Simulation summary

Calculations on the (110) surface of antiperovskite Ba3OSn (outermost layer a half-occupied layer of Ba, subsurface BaSnO) with r²SCAN+rVV10 yield a tensile surface stress averaged over directions of 0.7 N/m.
Calculations on the (20-21) surface of LaCo3Ga2 in P6/mmm (ending in half a plane of Ga over 2 Co) with DFT (r2SCAN) yield a tensile surface stress averaged over directions of 2.0 N/m.
Calculations on the (101) surface of monoclinic AgO8PdS2 in C2/m (outermost layer 4 O, subsurface S) with DFT (r2SCAN) yield a tensile surface stress averaged over directions of 0.9 N/m.
With r²SCAN+rVV10, we obtain for the (001) surface of monoclinic Cl6K2Ru in C2/m (outermost layer KCl2, subsurface Cl) a tensile surface stress averaged over directions of 0.1 N/m.
With r²SCAN+rVV10, we obtain for the (110) surface of rock-salt YBi in Fm-3m (ending in half a plane of YBi over YBi) a tensile surface stress averaged over directions of 0.7 N/m.
With DFT (r2SCAN), we obtain for the (101) surface of alpha-TiO in C2/m (ending in TiO over TiO) a tensile surface stress averaged over directions of 3.6 N/m.
With DFT (r2SCAN), we obtain for the (001) surface of monoclinic ordered NiGe0.5Si0.5 in P2_1/m (outermost layer Ge, subsurface Ni) a tensile surface stress averaged over directions of 1.3 N/m.
With r²SCAN+rVV10, we obtain for the (101) surface of Cu2MgSiTe4 in I-42m (ending in half a plane of Mg over Te) a tensile surface stress averaged over directions of 0.3 N/m.
With DFT (r2SCAN), we obtain for the (001) surface of orthorhombic GeNiSr in Pnma (outermost layer Sr, subsurface Ge) a tensile surface stress averaged over directions of 0.6 N/m.
Calculations on the (010) surface of InGa2Sb3 in Cc (ending in InGaSb over Sb) with r²SCAN+rVV10 yield a tensile surface stress averaged over directions of 0.4 N/m.
With DFT (r2SCAN), we obtain for the (100) surface of cubic Fe3Ir in Fm-3m (outermost layer a half-occupied layer of Fe, subsurface FeIr) a tensile surface stress averaged over directions of 2.2 N/m.
With DFT (r2SCAN), we obtain for the (110) surface of MgHf3N4 in Pm-3m (ending in half a plane of Hf2N2 over MgHfN2) a tensile surface stress averaged over directions of 1.7 N/m.
With DFT (r2SCAN), we obtain for the (110) surface of Y3Ru4Ge13 in Pm-3n (ending in half a plane of Ru2Ge over 3 Ge) a tensile surface stress averaged over directions of 0.4 N/m.
Calculations on the (100) surface of tetragonal SbSc2Te in P4/mmm (outermost layer a half-occupied layer of ScTe, subsurface ScSb) with r²SCAN+rVV10 yield a tensile surface stress averaged over directions of 0.9 N/m.
With DFT (r2SCAN), we obtain for the (110) surface of Fe2C in Pnnm (ending in Fe over Fe and 2 C) a tensile surface stress averaged over directions of 1.3 N/m.
With DFT (r2SCAN), we obtain for the (101) surface of tetragonal Al2Tm3 in P4_2/mnm (outermost layer Al, subsurface Tm) a tensile surface stress averaged over directions of 0.5 N/m.
With DFT (r2SCAN), we obtain for the (11-20) surface of hexagonal Mg6Sc2Y in P6/mmm (outermost layer Mg (out of 3 Mg), subsurface 2 Mg (out of 3 Mg) and YSc2) a tensile surface stress averaged over directions of 0.6 N/m.
With DFT (r2SCAN), we obtain for the (110) surface of gamma′-Fe4N in Pm-3m (ending in half a plane of Fe over Fe2N) a tensile surface stress averaged over directions of -0.3 N/m.
Calculations on the (100) surface of tetragonal ordered Ta0.25Nb0.75Ru in P4/mmm (outermost layer a half-occupied layer of Ru, subsurface TaNb3) with DFT (r2SCAN) yield a tensile surface stress averaged over directions of 1.8 N/m.
With DFT (r2SCAN), we obtain for the (001) surface of monoclinic Co3Fe2Ni2 in C2/m (outermost layer Co, subsurface Ni) a tensile surface stress averaged over directions of 1.7 N/m.
Calculations on the (10-11) surface of Er5Ge3C in P63/mcm (ending in half a plane of C over Er) with DFT (r2SCAN) yield a tensile surface stress averaged over directions of 0.4 N/m.
Calculations on the (100) surface of tetragonal CaFeNP in P4/nmm (outermost layer CaFeNP, subsurface CaFeNP) with DFT (r2SCAN) yield a tensile surface stress averaged over directions of -0.2 N/m.
With DFT (r2SCAN), we obtain for the (11-20) surface of rhombohedral InPSZn in R3m (outermost layer InPSZn, subsurface InPSZn) a tensile surface stress averaged over directions of 0.4 N/m.
With DFT (r2SCAN), we obtain for the (110) surface of alpha-Sb2Zr (outermost layer a half-occupied layer of Sb, subsurface Sb) a tensile surface stress averaged over directions of 0.7 N/m.